Calculations on the intermediate in the aqueous cleavage of the Si-Si bond of SiHF-Si on an edge of a ten-atom cage cut from silicon and capped with H, as on a (100) face (a cluster model of silicon) by HF with H3O⁺ (3 further explicit waters, etchant at 1 mol/L, its parts already together, associative path; at this point: adduct) with B3LYP-D4/C-PCM yield a r(Si–Si_leaving) of 2.355 angstrom.
Calculations on the third transition state in the aqueous oxidation of the Si-Si bond of Si(OH)2-Si on an edge of a ten-atom cage cut from silicon and capped with H, as on a (100) face (a cluster model of silicon) by H2O2 with F⁻ (3 further explicit waters, etchant at 1 mol/L, its parts already together, multistep oxidation; at this point: Si-O forms, O-O breaks and 2 H transfers) with B3LYP-D4/C-PCM yield a r(Si–Si_leaving) of 4.065 angstrom and an imaginary frequency magnitude of 514 cm⁻¹.
Calculations on the first transition state in the aqueous cleavage of the Si-Si bond of SiH2F-SiH3 (a cluster model of silicon) by HF2⁻ with NH4⁺ (3 further explicit waters, etchant at 1 mol/L, its parts already together, associative path; at this point: Si-F forms and 2 H transfers) with B3LYP-D4/C-PCM yield a r(Si–Si_leaving) of 2.342 angstrom, an imaginary frequency magnitude of 108 cm⁻¹, a bond-forming Si–F distance of 2.405 angstrom and an angle θ between the incipient bond and the bond to the leaving group (LG) of 77 deg.
With B3LYP-D4/C-PCM, we obtain for the first transition state in the aqueous cleavage of the Si-Si bond of SiF3-SiH3 (a cluster model of silicon) by HF2⁻ with NH4⁺ (3 further explicit waters, etchant at 1 mol/L, its parts already together, associative path; at this point: Si-F forms and H transfer) a r(Si–Si_leaving) of 2.323 angstrom, an imaginary frequency magnitude of 170 cm⁻¹, a bond-forming Si–F distance of 2.263 angstrom and an angle θ between the incipient bond and the bond to the leaving group (LG) of 77 deg.
Calculations on the second intermediate in the aqueous cleavage of the Si-Si bond of Si(SiH3)3-SiH3 (a cluster model of silicon) by OH⁻ with N(CH3)4⁺ (3 further explicit waters, etchant at 1 mol/L, its parts already together, associative path; at this point: with the bond broken and a new group on the center) with B3LYP-D4/C-PCM yield a r(Si–Si_leaving) of 4.067 angstrom, a Si–O distance to the incoming group of 1.675 angstrom and an angle between the newly bound group and the leaving group at the reaction center of 47 deg.
Calculations on the first intermediate in the aqueous cleavage of the Si-Si bond of SiH3-SiH3 (a cluster model of silicon) by water (4 further explicit waters, in pure water, associative path; at this point: adduct) with B3LYP-D4/C-PCM yield a r(Si–Si_leaving) of 2.353 angstrom, a Si–O distance to the incoming group of 1.939 angstrom and an angle between the newly bound group and the leaving group at the reaction center of 92 deg.
Calculations on the third transition state in the aqueous cleavage of the Si-Si bond of SiH3-SiH3 (a cluster model of silicon) by water (6 further explicit waters, in pure water, associative path; at this point: H transfer) with B3LYP-D4/C-PCM yield a r(Si–Si_leaving) of 4.149 angstrom and an imaginary frequency magnitude of 183 cm⁻¹.
Calculations on the intermediate in the aqueous oxidation of the Si-Si bond of SiH(SiH3)(OH)-SiH3 (a cluster model of silicon) by H2O2 with NH3 (3 further explicit waters, etchant at 1 mol/L, its parts already together, multistep oxidation; at this point: adduct) with B3LYP-D4/C-PCM yield a r(Si–Si_leaving) of 2.378 angstrom.
Calculations on the first intermediate (INT1) of the HF2⁻-induced Si-Si bond cleavage in Si(SiH3)F2-SiH3 (silicon cluster model) in water (2 further explicit waters, etchant at 1 mol/L, associative path; at this point: adduct) with B3LYP-D4/C-PCM yield a r(Si–Si_leaving) of 2.354 angstrom.
With B3LYP-D4/C-PCM, we obtain for the second transition state in the aqueous cleavage of the Si-Si bond of Si(OH)3-SiH2BH3⁻ (a cluster model of boron-doped silicon) by water (3 further explicit waters, in pure water, associative path; at this point: Si-Si breaks and H transfer) a r(Si–Si_leaving) of 3.179 angstrom and an imaginary frequency magnitude of 178 cm⁻¹.
With B3LYP-D4/C-PCM, we obtain for the first intermediate (INT1) of the OH⁻-induced Si-Si bond cleavage in Si(SiH3)(OH)2-SiH3 (silicon cluster model) in water (4 further explicit waters, etchant at 1 mol/L, associative path; at this point: adduct) a r(Si–Si_leaving) of 2.368 angstrom.
With B3LYP-D4/C-PCM, we obtain for the first transition state in the aqueous cleavage of the Si-Si bond of SiF3-SiH2CH3 (a cluster model of carbon-doped silicon) by HF (3 further explicit waters, etchant at 1 mol/L, associative path; at this point: Si-F forms and H transfer) a r(Si–Si_leaving) of 2.333 angstrom, an imaginary frequency magnitude of 139 cm⁻¹, a bond-forming Si–F distance of 2.412 angstrom and an angle θ between the incipient bond and the bond to the leaving group (LG) of 76 deg.
Calculations on the second transition state in the aqueous cleavage of the Si-Si bond of SiF-Si at a corner of a ten-atom cage cut from silicon and capped with H, as on a (111) face (a cluster model of silicon) by HF with H3O⁺ (3 further explicit waters, etchant at 1 mol/L, its parts already together, associative path; at this point: Si-Si breaks and H transfer) with B3LYP-D4/C-PCM yield a r(Si–Si_leaving) of 3.686 angstrom and an imaginary frequency magnitude of 55 cm⁻¹.
Calculations on the intermediate in the aqueous oxidation of the Si-Si bond of Si(OH)3-Si(SiH3)(GeH3)2 (a cluster model of SiGe) by H2O2 (3 further explicit waters, etchant at 1 mol/L, multistep oxidation; at this point: adduct) with B3LYP-D4/C-PCM yield a r(Si–Si_leaving) of 2.378 angstrom.
With ωB97X-D3(BJ), we obtain for the transition state of the gas-phase oxidative addition Ir(hfac)(CO)2 + Si2H6 → Ir(SiH3)2(hfac)(CO)2 (singlet path; hfac: hexafluoroacetylacetonate) a d(Si–Si) of the breaking bond of 2.45 angstrom, a Mayer bond order (MBO) of the Si–Si bond being broken of 0.85, a TS Ir-Si distance (shorter forming bond) of 2.63 angstrom, a Mayer bond index of the shorter forming Ir–Si bond of 0.33, an Ir-Si distance of the longer forming bond of 2.87 angstrom and an Ir–Si Mayer BO, longer forming bond of 0.17.
With B3LYP-D4/C-PCM, we obtain for the third transition state in the aqueous cleavage of the Si-Si bond of SiH3-SiH3 (a cluster model of silicon) by OH⁻ (no further explicit waters, etchant at 1 mol/L, associative path; at this point: H transfer) a r(Si–Si_leaving) of 4.051 angstrom and an imaginary frequency magnitude of 1169 cm⁻¹.